Computed values

Si: silicon with 2 Si and 1 Sn added, structure 6eb761 by PBEsol => E − E_initial -0.91 eV
HfO2: monoclinic HfO2 with 1 Si and 2 H added, and 1 Hf and 1 O removed, in charge state −2, structure c2a1cd by PBEsol => E − E_initial -2.36 eV
AlN: AlN with 1 Ge added, and 1 Al and 2 N removed, in charge state −1, structure 0a7899 by PBEsol => E − E_initial -1.69 eV
ZrO2: monoclinic ZrO2 with 2 C and 1 Y added, and 1 Zr removed, in charge state −1, structure 1041e8 by PBEsol => E − E_initial -3.56 eV
SiC: 4H-SiC with 2 N and 1 H added, and 3 C removed, in charge state +1, structure 554d36 by r2SCAN meta-GGA => E − E_initial -2.65 eV
SiO2: α-quartz with 1 N and 2 Si added, and 1 O removed, in charge state −1, structure d25f5e by r2SCAN meta-GGA => E − E_initial -1.93 eV
MoS2: monolayer MoS2 with 4 O added, structure ffb60b by PBEsol => E − E_initial 0.43 eV
Al2O3: α-Al2O3 with 1 Hf, 2 O and 1 H added, and 1 Al removed, in charge state +2, structure ebc574 by PBEsol => E − E_initial -0.75 eV
Ru: the Ru(0001) surface with 1 N, 1 O, 1 Ru and 1 H added, structure 5f19ea by PBEsol => E − E_initial -0.13 eV
Cu: the Cu(111) surface with 1 O and 1 Si added, structure f54505 by PBEsol => E − E_initial 0.87 eV
C: diamond with 1 S, 2 Si and 1 H added, and 3 C removed, in charge state −1, structure d32ae6 by PBEsol => E − E_initial -1.24 eV
BN: monolayer hexagonal BN with 2 B and 2 O added, and 1 N removed, structure 97236d by PBEsol => E − E_initial 0.97 eV
InP: InP with 2 N added, and 2 In and 1 P removed, structure 369c3c by PBEsol => E − E_initial -1.50 eV
InSe: monolayer InSe with 2 O and 1 H added, and 1 In and 1 Se removed, structure a99adb by PBEsol => E − E_initial 0.07 eV
GaN: GaN with 2 Ga and 1 Mg added, in charge state +2, structure bff94b by r2SCAN meta-GGA => E − E_initial -0.32 eV